Simulation summary

DFT (PBEsol) run on (100)-oriented Al6Co2RhRu3 surface [P2/m], 6.2 Å thick film finished: surface formation energy = 2.55 J m⁻²
PET-MAD-S 1.6 (machine-learned potential) run on WP2 [Cmc21], (010) surface, 11.2 Å film finished: surface formation energy = 1.33 J m⁻²
SevenNet-l3i5+D3(BJ) (machine-learned potential) run on Na3SbS4 [I-43m], (001) surface, 17.8 Å film finished: surface formation energy = 0.42 J m⁻²
r2SCAN meta-GGA run on (11-20)-oriented C2NbSi surface [P3m1], 4.8 Å thick film (remark: doubtful: it includes the strain energy of another functional's geometry) finished: surface formation energy = 2.05 J m⁻²
MEAM (force field) run on (111)-oriented Ag surface, 21.1 Å thick film finished: surface formation energy = 0.83 J m⁻²; vs measured: Ag (Fm-3m): mean surface energy 1.14 J/m²
DFT (PBEsol) run on chlorargyrite (AgCl), (001) facet, 5.6 Å thick film (remark: doubtful: it includes the strain energy of another functional's geometry) finished: surface formation energy = 0.22 J m⁻²
PET-MAD-S 1.6+D3(BJ) (machine-learned potential) run on (001)-oriented rock-salt FK surface, 21.2 Å thick film finished: surface formation energy = 0.34 J m⁻²
DFT (PBE) run on KO4I [I41/a], (001) surface, 6.5 Å film finished: surface formation energy = 0.13 J m⁻²
DFT (PBE) run on (110)-oriented InTe surface [Fm-3m], 15.6 Å thick film finished: surface formation energy = 0.31 J m⁻²
optB88-vdW run on (010)-oriented CN5Ti6 surface [C2/m], 9.0 Å thick film (remark: doubtful: it includes the strain energy of another functional's geometry) finished: surface formation energy = 3.04 J m⁻²
DFT (PBEsol) run on (010)-oriented Nb2O8TaW surface [Cmm2], 3.5 Å thick film finished: surface formation energy = 1.37 J m⁻²
DFT-LDA run on TaAsP [C2/m], (100) surface, 15.9 Å film (remark: doubtful: it includes the strain energy of another functional's geometry) finished: surface formation energy = 1.93 J m⁻²
DFT-LDA run on (100)-oriented HfO4Sn surface [Cmmm], 13.5 Å thick film (remark: doubtful: it includes the strain energy of another functional's geometry) finished: surface formation energy = 1.23 J m⁻²
PET-OMat-S (machine-learned potential) run on (001)-oriented Fe4Ni surface [I4/mmm], 21.3 Å thick film finished: surface formation energy = 2.56 J m⁻²
r2SCAN meta-GGA run on (100)-oriented Ge2Rh2Y surface [I4/mmm], 8.2 Å thick film finished: surface formation energy = 1.74 J m⁻²
DFT-LDA run on (100)-oriented Pd4S surface [P-421c], 5.1 Å thick film finished: surface formation energy = 1.37 J m⁻²